Calculations on the Ge(Al)-V(Al) complex in corundum (Al₂O₃) (charge +1, spin 3/2, about C3 symmetry, nucleus: Al with 6 O at 1.85 to 1.97 Å, 4.0 Å from the atom with the most spin, mean of 3 alike) with r²SCAN on HSE06 geometries (remark: a state with opposed spins is lower; the ground state is unsure) yield a quadrupole coupling eQVzz/h of ²⁷Al of 2.93 MHz and a net spin on the atom (in its Voronoi cell) of 0.006 electrons.
Calculations on the gas-phase reaction RuO4 + SiH3OH → RuO3(OSiH3)(OH) (second reactant: a molecular model of a lone silanol, in its smallest model; surface modeled: silica) with CCSD(T)//ωB97X-D3(BJ) (remark: not checked against measurements; a species has a lower, rearranged form) yield a reaction enthalpy at 298 K of 92.3 kJ/mol.
Calculations on monoclinic (P21/c) Hf0.5Zr0.5O2 with In on 12.5% of the cation sites and Ta on 12.5% of the cation sites (stress-free, one quasi-random Hf12Zr12In4Ta4O64 cell) with r²SCAN+rVV10 yield a mean static permittivity (at fixed strain) of 19.2, a lowest principal static permittivity (at fixed strain) of 15.5, a middle principal static permittivity (at fixed strain) of 20.4 and a highest principal static permittivity (at fixed strain) of 21.6.
Calculations on the Zr(B) defect in cubic BAs (1×10²⁰ cm⁻³ defects in the +1 charge state, Zr displaced from the lattice site on relaxation, without phonon–carrier scattering) with PBEsol (partly with r²SCAN force constants) + T-matrix and Boltzmann transport (remark: the same calculation in r2SCAN missed its lab check on dopants that give free carriers; from a small supercell, whose images affect the defect strongly) yield a lattice thermal conductivity at 300 K (with only the defect's mass change) of 186 W/(m K) and a lattice thermal conductivity at 300 K (with only the defect's force-constant change) of 111 W/(m K).
With r²SCAN + spin-orbit coupling, we obtain for Lu₄C₇ [P2₁/c] (DFT-r2SCAN optimised structure, a_0 < c_0 < b_0) (remark: its Fermi surface is small, so slight doping could change this greatly; it has a gap, or nearly one, in some functional, so may be no metal) a product ρλ of resistivity and mean free path (constant mean free path, from the conductivity's mean over directions) of 299 ×10⁻¹⁶ Ω m².
With transition-state theory on r²SCAN-D4//PBE0-D3(BJ), we obtain for the gas-phase reaction SiMe3(O2CH) → SiHMe3 + CO2 (remark: not checked against measurements) a log10 of the high-pressure rate constant in s⁻¹ (200 °C) of -10.7, a log10 of the high-pressure rate constant in s⁻¹ (300 °C) of -6.5 and a log10 of the high-pressure rate constant in s⁻¹ (400 °C) of -3.6.
With optB88-vdW//rev-vdW-DF2, we obtain for the reaction Ir(CH2CCH2)* → Ir* + CH2CCH2* on Ir(111) (remark: the same calculation in rev-vdW-DF2 missed its lab check) an activation barrier from the adsorbed reactant of 0.56 eV.
With PBEsol on HSE06 geometries, we obtain for the Y(Si) defect in low quartz (SiO₂) (charge +1, spin 1, about C1 symmetry, nucleus: Si with 4 O at 1.60 to 1.66 Å, 1.66 Å from the atom with the most spin) (remark: a lower, rearranged state exists) a net spin on the atom (in its Voronoi cell) of 0.000 electrons.